First-principles data

Compound, Symmetry, Theory, Surface energy [J/m2]
HgZnGeS4 (102), I-4, r²SCAN, 0.51
Ba2MoO5 (111), I4cm, r²SCAN, 0.57